dissociation step *CH3C(C)C(CC)CHCHCC → *CH3C(C)C(C)CHCHCC + *C on the (0001) facet of Ru
functional: optB88-vdW//rev-vdW-DF2
remark: the same calculation in rev-vdW-DF2 missed its lab check
activation barrier from the adsorbed reactant: 0.87 eV

loss of one F atom from adsorbed BH2F to the Mo(110) surface, leaving BH2* and F*
functional: optB88-vdW//rev-vdW-DF2
remark: the same calculation in rev-vdW-DF2 missed its lab check
activation barrier from the adsorbed reactant: 0.60 eV
energy of the transition state relative to the gas-phase reactant: -1.34 eV